Calculated properties

A Zn atom (bonded to 4 O; 3.04 Å from the defect) at interstitial H (charge -1; as H on metal; nearest metals In at 1.8 Å, Zn at 2.4 Å, Zn at 2.5 Å, In at 2.8 Å and Zn at 3.0 Å) in amorphous phase of In-Ga-Zn-O with 2:1:3 cation stoichiometry was studied in DFT (r2SCAN) (remark: not checked against measurements; a learned potential made the glass; usually not the lowest form at this charge; without the cell's charged background, about 0.2 eV higher per unit of positive charge; with the core hole its sign may differ), where its initial-state Zn 1s binding-energy shift (relative to its element's mean in the defect-free film) equals 0.37 eV and its initial-state Zn 1s binding-energy shift (relative to the same atom without the defect) equals 0.05 eV.
A Zn atom (bonded to 4 O; 3.87 Å from the defect) at an O vacancy holding one H (charge -1; as H on metal; the missing O was bonded to 5 Zn; nearest metals Zn at 2.0 Å, Zn at 2.0 Å, Zn at 2.2 Å, Zn at 2.4 Å and Zn at 2.5 Å) in amorphous Ga-Zn-O with Ga:Zn = 1:5 was studied in DFT (r2SCAN) (remark: not checked against measurements; a learned potential made the glass; it may ionize in a larger cell; metals trap two of the electrons, and in HSE06 such forms are almost never as stable as charge +1; without the cell's charged background, about 0.2 eV higher per unit of positive charge; with the core hole its sign may differ), where its initial-state Zn 1s binding-energy shift (relative to its element's mean in the defect-free film) equals -0.50 eV and its initial-state Zn 1s binding-energy shift (relative to the same atom without the defect) equals 0.00 eV.
Within DFT (r2SCAN), a Zn atom (bonded to 3 O; to 4 O without the defect; 1.78 Å from the defect) at an O vacancy (charge 0; the missing O was bonded to 1 Ga and 3 Zn; nearest metals Zn at 1.6 Å, Ga at 1.6 Å, Zn at 1.8 Å, Ga at 3.0 Å and Zn at 3.0 Å) in amorphous Ga-Zn-O with Ga:Zn = 1:1 (remark: not checked against measurements; a learned potential made the glass; with the core hole its sign may differ) is found to have an initial-state Zn 1s binding-energy shift (relative to its element's mean in the defect-free film) of 0.60 eV and an initial-state Zn 1s binding-energy shift (relative to the same atom without the defect) of 0.58 eV.
Within DFT (r2SCAN), a Zn atom (bonded to 6 O; 3.86 Å from the defect) at an O vacancy (charge 0; the missing O was bonded to 3 In; nearest metals In at 1.9 Å, In at 1.9 Å, In at 2.3 Å, Zn at 3.5 Å and Zn at 3.5 Å) in amorphous phase of In-Ga-Zn-O with 3:1:2 cation stoichiometry (remark: not checked against measurements; a learned potential made the glass; with the core hole its sign may differ) is found to have an initial-state Zn 1s binding-energy shift (relative to its element's mean in the defect-free film) of 0.05 eV and an initial-state Zn 1s binding-energy shift (relative to the same atom without the defect) of -0.02 eV.
A Zn atom (neighbours O at 1.97, 2.01 and 2.01 Å; H at 1.65 Å; nearest metal Zn at 2.57 Å; 1.65 Å from the defect) at an O vacancy holding one H (charge +1; as H on metal; the missing O was bonded to 1 In and 2 Zn; nearest metals Zn at 1.7 Å, Zn at 1.7 Å, Zn at 2.8 Å, In at 3.0 Å and In at 3.3 Å) in amorphous phase of In-Ga-Zn-O with 1:1:4 cation stoichiometry was studied in DFT (r2SCAN) (remark: not checked against measurements; a learned potential made the glass; includes a lasting rearrangement of the glass; without the cell's charged background, about 0.2 eV higher per unit of positive charge; with the core hole its sign may differ), where its initial-state Zn 1s binding-energy shift (relative to its element's mean in the defect-free film) equals 0.49 eV and its initial-state Zn 1s binding-energy shift (relative to the same atom without the defect) equals 0.34 eV.
Within DFT (r2SCAN), a Zn atom (bonded to 3 O; to 4 O without the defect; 1.61 Å from the defect) at an O vacancy (charge 0; the missing O was bonded to 2 In and 2 Zn; nearest metals Zn at 1.6 Å, Zn at 1.8 Å, In at 1.8 Å, In at 2.5 Å and Zn at 3.7 Å) in amorphous phase of In-Ga-Zn-O with 3:1:1 cation stoichiometry (remark: not checked against measurements; a learned potential made the glass; with the core hole its sign may differ) is found to have an initial-state Zn 1s binding-energy shift (relative to its element's mean in the defect-free film) of 0.69 eV and an initial-state Zn 1s binding-energy shift (relative to the same atom without the defect) of 0.80 eV.
Within DFT (r2SCAN), a Zn atom (bonded to 4 O; 3.41 Å from the defect) at interstitial H (charge +1; as a hydroxyl; nearest metals Zn at 2.3 Å, Zn at 2.4 Å, Zn at 2.5 Å, Zn at 2.8 Å and In at 3.3 Å) in amorphous In-Zn-O with In:Zn = 1:3 (remark: not checked against measurements; a learned potential made the glass; includes a lasting rearrangement of the glass; without the cell's charged background, about 0.2 eV higher per unit of positive charge; with the core hole its sign may differ) is found to have an initial-state Zn 1s binding-energy shift (relative to its element's mean in the defect-free film) of -0.83 eV and an initial-state Zn 1s binding-energy shift (relative to the same atom without the defect) of -0.31 eV.
Within DFT (r2SCAN), a Zn atom (bonded to 5 O; 3.16 Å from the defect) at an O vacancy holding one H (charge +1; as H on metal; the missing O was bonded to 2 In and 1 Zn; nearest metals Zn at 1.9 Å, In at 2.2 Å, In at 2.5 Å, Zn at 3.2 Å and In at 3.2 Å) in amorphous In-Zn-O with In:Zn = 5:1 (remark: not checked against measurements; a learned potential made the glass; without the cell's charged background, about 0.2 eV higher per unit of positive charge; with the core hole its sign may differ) is found to have an initial-state Zn 1s binding-energy shift (relative to its element's mean in the defect-free film) of -0.04 eV and an initial-state Zn 1s binding-energy shift (relative to the same atom without the defect) of 0.14 eV.